Y solute at the Σ7(21-30)[0001] STGB in hcp Ru (0.61 nm² per solute atom) was studied in RPBE (remark: only its sign in r2SCAN was checked against measurements; the host has moments that may be an artifact), where its Rice-Wang embrittlement energy per solute atom, signed negative for embrittlers and positive for cohesion enhancers, solute not redistributed after cleavage equals -0.46 eV.
Within r2SCAN on r2SCAN+rVV10 geometries, a C atom (bonded to H and 2 C; one of 5 alike) of intact adsorbed aniline on a-Si3N4 whose surface holds 4.3 F and 4.3 NH per nm² (coverage 0.86 × 10¹⁴ cm⁻²) (remark: one small patch, and a learned potential made the glass; the surface is metastable, as it has a lower form) is found to have an atoms-in-molecules (AIM) charge on C in the ground state of 0.08 e, a net Bader charge of the core-ionized carbon atom, core-hole charge included of -1.23 e, a Bader electrons gained by the adsorbate upon core-hole creation (overestimates the charge transfer) of 0.11 and a max–min spread in initial-state C 1s chemical shifts among like atoms of 0.26 eV.
A surface Hf atom (bonded to 6 O, and to N of the adsorbate; 0.9 Å below the adsorbate-free surface's top heavy atom) beside the adsorbed product of the step O-H* + Ta(NtBu)(NEt2)3 → O-Ta(NtBu)(NEt2)2* + HNEt2 on (001)-oriented monoclinic HfO2 after surface hydroxylation (7.6 × 10¹⁴ OH/cm² in bridging sites) (coverage 0.95 × 10¹⁴ cm⁻²) was studied in r2SCAN on r2SCAN+rVV10 geometries (remark: the product may have lower forms), where its atoms-in-molecules (AIM) charge on Hf in the ground state equals 2.63 e and its net Bader charge of the core-ionized hafnium atom, core-hole charge included equals 2.74 e.
polar orthorhombic (Pca21) ZrO2 with Ge on 3.12% of the cation sites and Sn on 3.12% of the cation sites (cell and ions relaxed to zero stress, single Zr30GeSnO64 SQS cell, single-domain state, 1 along the long axis, 3 along P measured from the fluorite phase) was studied in GGA-PBEsol (remark: not checked against measurements), where its d33 piezoelectric coefficient equals -2.8 pm/V, its d31 piezoelectric coefficient equals -5.2 pm/V, its d32 piezoelectric coefficient equals -3.0 pm/V, its d15 piezoelectric coefficient equals -5.1 pm/V, its d24 piezoelectric coefficient equals 10.5 pm/V and its effective piezoelectric coefficient d33,f of a clamped film along c equals -5.16 pm/V.
The mean spectrum of 8 random O atoms in a-InGaZnO (In:Ga:Zn = 1:2:1) (sample 7, generated by quenching, no defect introduced, smeared by 1 eV, energy axis anchored to the peak position measured for ZnO) was studied in r2SCAN with a full core hole (remark: not checked against measurements; a learned potential made the glass), where its O K-edge absorption cross section at the 1st of 2 peaks equals 0.94 Mb and its maximum cross-section σ_max of O K-edge absorption peak 2 of 2 equals 0.92 Mb.
A Zn atom (bonded to 4 O; 3.97 Å from the defect) at interstitial H (charge -1; as a hydroxyl; nearest metals Zn at 2.5 Å, Ga at 2.5 Å, Zn at 2.6 Å, Ga at 2.7 Å and Zn at 2.8 Å) in a-InGaZnO (In:Ga:Zn = 1:1:2) was studied in LAK on r2SCAN geometries (remark: such values missed their lab check; a learned potential made the glass; metals trap two of the electrons, and in HSE06 such forms are almost never as stable as charge +1; includes a lasting rearrangement of the glass), where its ⁶⁷Zn NMR quadrupolar coupling parameter C_Q equals 12.9 MHz.
Within PW6B95-D3(BJ)//ωB97X-D3(BJ), the protonolysis reaction ZrCl4(g) + CH3CH2OH(g) → Zr(CH3CH2O)Cl3(g) + HCl(g) (remark: the same calculation in ωB97M-V missed its lab check on activation energies) is found to have a ΔH‡(298 K) relative to separated reactants on the singlet surface of -0.4 kJ mol⁻¹.
Within HSE06 (partly with r2SCAN force constants) + T-matrix and Boltzmann transport, a B-for-Zr substitution (B_Zr) in baddeleyite (O2Zr) (q = -1, B relaxed off-site to a vacancy–interstitial-like geometry, no electron–phonon scattering, defect density 1e20 cm⁻³) (remark: the same calculation in r2SCAN missed its lab check on dopants that give free carriers; the defect's scattering is probably a little low; the host's anharmonic force constants fit less well than usual) is found to have an average phonon-defect scattering rate at 1.5 THz of 7.3 ns⁻¹ and an average phonon-defect scattering rate at 3 THz of 110 ns⁻¹.
a shorted capacitor of polar (Pca21) Hf0.5Zr0.5O2 (111) between Ru(0001) electrodes (6 cation planes thick, ordered alloy, hcp Ru strained to fit the film, abrupt single-domain model, polarization counted from cubic fluorite, with Sn in place of all the outermost cations at its top interface, polarized away from the top interface) was studied in HSE06 band edges on the r2SCAN+rVV10 line-up (remark: this method missed its lab check; the film became distorted at an interface), where its electron barrier Φ_e at the interface with negative bound polarization charge equals 2.91 eV, its electron SBH at the interface on the head side of the polarization vector equals 2.53 eV, its E_F − E_V at the interface that the polarisation points away from equals 2.78 eV and its hole SBH at the interface on the head side of the polarization vector equals 3.15 eV.
Within HISS, the oxygen vacancy (V_O) close to the interface of SnO(001) with amorphous Al2O3 (2.6 Å from interface 2 in a-Al2O3, coordinated by 3 Al) (remark: one site in one model; shallow levels aren't counted; a lower structure may be missing) is found to have an equilibrium charge state with E_F = E_VBM of SnO of 2 e and a stable charge state at the CBM of SnO of 0.00 e.
An Al–vacancy defect pair (Al_Ga–V_Ga) in α-GaN (net spin moment: 1 μB for charge -2, 0 μB for charge -3) was studied in DD-r2SCAN, where its generalized coordinate change ΔQ, charge states -2/-3 equals 1.64 amu^½ Å and its peak atomic displacement for the -2/-3 charge-state pair equals 0.10 angstrom.
antimony-doped Si3Ge (P-4m2) containing 1.9×10²⁰ cm⁻³ of substitutional Sb_Si (0.521% of that sublattice) (ordered-alloy crystal, periodically repeated neutral dopant, C2v site next to 2 Si and 2 Ge, fixed undoped r2SCAN cell, no spin–orbit coupling) was studied in TASK on r2SCAN geometries (remark: not checked against measurements; another form is close in energy, and other methods may prefer it), where its root-mean-square matrix element for electron scattering by dopants, multiplied by the cell volume, at wavevector transfer 0.40 Å⁻¹ and 0.20 eV from the band edge equals 41 eV Å³.
the gas-phase ligand exchange AlH(CH3)2 + Si(CH3)3(N(CH3)2) → Al(N(CH3)2)(CH3)2 + SiH(CH3)3 was studied in r2SCAN-D4//ωB97X-D3(BJ) (remark: not checked against measurements), where its H(products) − H(reactants) at 298 K equals -44.2 kJ mol⁻¹.
gaseous Ir(Me-amd)(CO)2 (10 Pa in 100 Pa of N2, Me-amd: N,N'-dimethylacetamidinate) was studied in unimolecular rate theory on CCSD(T)//PBE0-D3(BJ) (remark: the same calculation in ωB97M-V missed its lab check on main-group rates), where its log10 of an upper bound on the summed rates of all one-step unimolecular decomposition channels in s⁻¹ at 400 °C equals -2.5.
Within PBEsol ΔSCF on r2SCAN+rVV10 geometries, a C atom (bonded to 2 H, O and C) of intact adsorbed EtOH on fluorinated wurtzite ZnO(10-10), with 11.9 F per nm² (coverage 0.75 per nm²) (remark: its lab check passed, but had no case like this; the surface is metastable, as it has a lower form) is found to have a binding energy E_b of the carbon 1s level with respect to the vacuum level of the surface without adsorbates (calibrated to one measured line) of 292.31 eV.
An O atom (bonded to 2 Zn at 1.89 to 1.93 Å and 1 In at 2.01 Å; 6.0 Å from the defect's centre; 6.3 Å into the amorphous InGaZn4O7 from the interface) at N on O's site with added H (charge +5; spin moment 1 μB; 6.7 Å into the amorphous InGaZn4O7 from the interface) in a stack of amorphous InGaZn4O7 with an amorphous Al2O3 overlayer was studied in PBEsol ΔSCF on HSE06 geometries (remark: atoms' shifts narrowly missed their lab check; one small model of the interface; the mean of any spin-split line; includes a wider rearrangement of the stack; an unsure alignment; atoms move off their sites), where its ΔBE(O 1s) vs. the interior mean of defect-free amorphous InGaZn4O7 equals 0.04 eV.
Within HISS, a Sn-for-La substitution (Sn_La) in hexagonal La2O3 (P-3m1) (total spin moment of 0 μB in the +1 charge state and 1 μB in the 0 charge state, with a metastable structure in the 0 charge state) (remark: one charge is never the lowest (negative U); such values missed their lab check) is found to have a relaxation energy in charge state +1, from the equilibrium geometry of charge state 0 of 2.41 eV.
An F atom (bonded to 3 Rh of the surface) of the adsorbed product of the step WF6 → WF5* + F* on bare Rh(111) (coverage 1.01 per nm²) was studied in RPBE ΔSCF on r2SCAN+rVV10 geometries (remark: its lab check passed, but had no case like this; the product may have lower forms), where its F 1s core-level binding energy (CLBE, Fermi-level reference, aligned to one measured peak) equals 682.65 eV.
W solute atom at the Σ3 (112) symmetric tilt grain boundary about [1-10] in fcc Cu (0.63 nm² per solute atom) was studied in r2SCAN meta-GGA (remark: only its sign was checked against measurements), where its Rice-Wang embrittlement energy per solute atom, signed negative for embrittlers and positive for cohesion enhancers, solute not redistributed after cleavage equals 0.82 eV and its change in work of separation per unit area (solute left in its as-cleaved position) equals 0.21 J m⁻².
Within LAK on r2SCAN geometries, an O atom (bonded to 1 In and 2 Ga; 3.65 Å from the defect) at an O vacancy with one H 3.6 Å away (charge -1; as H on metal; the missing O was bonded to 1 Ga and 3 Zn; the metals nearest to the vacant site are Zn at 1.2 Å, Ga at 1.6 Å, Zn at 2.4 Å, Ga at 3.0 Å and Ga at 3.5 Å) in a-InGaZnO (In:Ga:Zn = 1:3:2) (remark: such values missed their lab check; a learned potential made the glass; metals trap two of the electrons, and in HSE06 such forms are almost never as stable as charge +1) is found to have a ¹⁷O quadrupole coupling constant (C_Q) of 5.25 MHz.
Within rev-vdW-DF2//r2SCAN+rVV10, the etch step (*O)2SiF2 + HF(g) + NH3(g) → (*O)SiF3 + *OH + NH3(g) (HF breaking the Si-O back bond, with NH3 as the proton's relay) on OH-terminated a-SiO2, 4.1 OH/nm² (site with one Si atom initially bonded to two F (1.58, 1.58 Å) and two O (1.59, 1.61 Å), 1.45 nm² surface cell) (remark: r2SCAN+rVV10 missed its lab check on barriers; a barrierless path may exist; a higher saddle may lie on the way; one patch of a glass that a learned potential made; one site of one small amorphous model; the product is barely a minimum; the reference surface relaxed to a lower form; the saddle covers only a later part of the step; the saddle covers only part of the step; the surface is metastable, as it has a lower form) is found to have a barrier for the reverse step, starting from the adsorbed products of 0.03 eV.
A F–Hf defect pair (F_O–Hf_Y) in bixbyite O3Y2 (charge -2, spin 1, on the Y site with 6 O at a mean 2.28 Å, about C1 symmetry, nucleus: Y with 5 O at 2.23 to 2.38 Å, with the most spin) was studied in DD-PBE0 on HSE06 geometries, where its spin-up minus spin-down electron count in the atom's Voronoi cell equals 0.210 electrons.
Within r2SCAN+rVV10 on rescaled rev-vdW-DF2 geometries, the Si/Ti-terminated (210) face of TiSi with one gallium atom substituted at a top-layer silicon site (axes b < c < a) (remark: the same calculation in rev-vdW-DF2 missed its lab check on pure metals) is found to have a substitution energy of Ga for Si (Ga referenced to gas-phase GaH3 minus 3/2 H2, Si to solid Si) of -0.96 eV and an E_seg (vs. equivalent site 5.0 Å deep, negative when this site is preferred) of 0.03 eV.
lanthanum interstitial in amorphous W50Si20N30 (relaxation started from the biggest holes in the network, averaged over sites) was studied in RPBE on r2SCAN geometries (remark: not checked against measurements; a learned potential made the glass), where its insertion energy relative to bulk La equals -1.11 eV.
the gas-phase dissociative ionization e⁻ + NbCl4(NEtMe) → NbCl3(NEtMe) + Cl⁺ + 2 e⁻ was studied in PBE0-D3(BJ)//ωB97X-D3(BJ) (remark: not checked against measurements), where its thermodynamic energy threshold E_thr at 0 K equals 16.00 eV.
Within PBEsol at r2SCAN's lattice, a P–O defect pair (P_Ge–O_i) in zinc-blende Si0.5Ge0.5 (F-43m) (ordered alloy, q = -1, C2v point symmetry) is found to have an average O–Si bond length (2 bonds of the defect O, 64-site supercell, single k-point) of 1.744 angstrom and an average P–Si bond length (2 bonds of the defect P, 64-site supercell, single k-point) of 2.291 angstrom.
Within HSE06 on r2SCAN geometries, an In atom (bonded to 6 O at 2.08 to 2.26 Å) in amorphous In-Ga oxide (In:Ga = 1:5) (defect-free, quenched sample 3) (remark: such values missed their lab check, which had only other elements; a learned potential made the glass; the sign means little, as η is near 1) is found to have a ¹¹⁵In quadrupole coupling C_Q (eQV_zz/h) of 144 MHz.
Within rev-vdW-DF2//r2SCAN+rVV10, the reaction Ge-H* + SiH3(NiPr2) → Ge-SiH3* + HNiPr2 (ligand exchange on a hydrogen-ended surface) on Ge(111) surface with every top-layer Ge atom singly H-terminated (lateral cell area of 1.25 nm²) (remark: not checked against measurements) is found to have a ΔE_ads before reaction (negative if bound) of -0.39 eV, a reaction energy from separated reactants to separated products of -0.18 eV, a reaction energy to the adsorbed product state, referenced to the separated reactants, before desorption of -0.32 eV and a desorption energy of the gaseous product of 0.14 eV.
gaseous GeH2(py) (name: dihydrido(pyridine)germanium) was studied in binary-encounter-Bethe (BEB) theory on G0W0 levels//ωB97X-D3(BJ) (remark: not checked against measurements), where its electron energy at the peak of the ionisation cross section equals 66 eV.
Within RPBE, a single aluminum adatom on tungsten (110) subjected to 1.5% in-plane biaxial compression (remark: not checked against measurements) is found to have an E_d (hopping, easiest direction) of 0.512 eV.
An In atom (bonded to 5 O; 2.63 Å from the defect) at interstitial H (charge +1; as a hydroxyl; nearest metals Zn at 2.5 Å, In at 2.6 Å, In at 2.6 Å, In at 2.7 Å and In at 3.1 Å) in amorphous ternary oxide containing indium and zinc in a mole ratio of 1 to 1 was studied in r2SCAN meta-GGA (remark: such values missed their lab check, which had only other elements; a learned potential made the glass; includes a lasting rearrangement of the glass), where its ¹¹⁵In quadrupole coupling C_Q (eQV_zz/h) equals 294 MHz and its electric field gradient asymmetry parameter equals 0.86.
Within ωB97M-V//ωB97X-D3(BJ), gaseous MoCl5(py)⁺ (cation of: pentachloro(pyridine)molybdenum) is found to have a ground state multiplicity M of 1.